Simulation summary

When the band of the rock of SiH2 bonded to two Si (one mode per cell) at the reacting site before the step H* + H* → H2(g) (with both atoms from the first of two neighbouring top atoms that aren't dimerised (SiH-H and SiH-H); each site atom also has an outer H) on H-terminated Si(001)-(2×1) (simulation cell of 2.4 nm²) is calculated with r2SCAN+rVV10 (remark: less sure, as it couples to atoms that were held), the harmonic wavenumber is 381 cm-1 and the harmonic wavenumber with D in place of H is 302 cm-1.
When the band of the bend of CH bonded to two C and Ru (mixed with the C-C stretch of CH bonded to two C and Ru; the 2nd highest in wavenumber of 4 such; 2 modes per cell) at the reacting site after the step N-H* + RuCp2 → N-Ru(C5H5)* + CpH on (0001)-oriented β-Si3N4 with 6.0 NH2 and 6.0 NH surface species per nm² (simulation cell of 1.5 nm²) is calculated with r2SCAN+rVV10 (remark: such values missed their lab check in r2SCAN+rVV10; the product may have lower forms), the harmonic wavenumber (intensity-weighted mean) is 1063 cm-1.
We ran r2SCAN+rVV10 on the band of the bend of OH bonded to Si (mixed with the Si-O stretch of OH bonded to Si; motion of the slab's own bonds; the 3rd highest in wavenumber of 3 such; one mode per cell) at the reacting site after the step O-Ru(C5H5)(CO)2* + H2O → O-Ru(OH)(CO)2* + CpH (earlier: RuCpEt(CO)2 binds at O-H and loses Et as C2H6) on Q³ α-cristobalite SiO2(101) surface (4.9 SiOH nm⁻²) (simulation cell of 1.6 nm²) (remark: such values missed their lab check in r2SCAN+rVV10; the product may have lower forms) and found that its harmonic wavenumber is 979 cm-1.
We ran HSE06 at r2SCAN's lattice on the V_N–S_N complex in wurtzite GaN (charge +1, C1 symmetry, local vibrational mode: the 3rd highest of 3, in a phonon gap) (remark: its lab check passed, but had no case like this) and found that its harmonic wavenumber is 362 cm-1.
We ran r2SCAN+rVV10 on the band of the C-H stretch of CH3 bonded to three Mo (the 3rd highest in wavenumber of 3 such; one mode per cell) at the reacting site after the step InMe3 → InMe2* + Me* on uncovered (110) face of molybdenum (simulation cell of 1.1 nm²) (remark: such values missed their lab check in r2SCAN+rVV10; the product may have lower forms) and found that its harmonic wavenumber is 2650 cm-1, its anharmonic wavenumber (Morse estimate) is 2508 cm-1 and its harmonic wavenumber with D in place of H is 1922 cm-1.
We ran HSE06 at r2SCAN's lattice on the V_Zn–N_O complex in wurtzite ZnO (charge -2, Cs symmetry, local vibrational mode: the 3rd highest of 3, in a phonon gap) (remark: its lab check passed, but had no case like this) and found that its harmonic wavenumber is 318 cm-1.
When the band of the antisymmetric deformation of CH3 bonded to Si (6 modes per cell) at the reacting site after the step O-H* + SiMe3(NMe2) → O-SiMe3* + HNMe2 on hydroxylated monoclinic ZrO2(001), with 7.5 bridging OH per nm² (1.1 nm² cell) is calculated with rev-vdW-DF2 (remark: such values missed their lab check in r2SCAN+rVV10; the product may have lower forms), the harmonic wavenumber (intensity-weighted mean) is 1414 cm-1.
We ran PBEsol at r2SCAN's lattice on the V_C–Mg_Si complex in 4H-SiC (4H polytype, charge -2, Cs symmetry, local vibrational mode: the 2nd highest of 3, mostly of atoms other than the defect's Mg, in a phonon gap) (remark: its lab check passed, but had no case like this) and found that its harmonic wavenumber is 675 cm-1.
We ran r2SCAN+rVV10 on a loss peak (mostly the Si-H stretch of SiH bonded to three Si) in the infrared difference spectrum (after less before, reacting groups only, field normal to the surface, 20 cm-1 line width) of the step H* + H* → H2(g) (at the two atoms of one dimer (Si-H and Si-H)) on otherwise clean Si0.75Ge0.25(001)-2×1 (simulation cell of 2.4 nm²) (remark: the product may have lower forms) and found that its harmonic wavenumber is 2168 cm-1.
When the Cl_Se–Cl_Se complex in 2H-WSe2 (2H polytype, at the measured lattice, charge -1, C2v but nearly D3h symmetry, local vibrational mode: the only one, in a phonon gap) is calculated with RPBE (remark: its lab check passed, but had no case like this), the harmonic wavenumber is 151 cm-1.